Computed values

Compound, System, Method, Remark, "Adsorption energy of the intact molecule, negative when bound [eV]"
amorphous SiO2 with 4.1 OH per nm², "Mo(CO)6 adsorbed on a full inhibitor layer of trimethoxy(phenyl)silane (bound by SiPh(OMe)3 + H* → SiC8H11O2* + CH4O; 2.1 per nm²), 1.45 nm² cell", HSE06-D3(BJ)//r2SCAN+rVV10, not checked against measurements; one patch of a glass that a learned potential made; the slab has a lower form, -0.69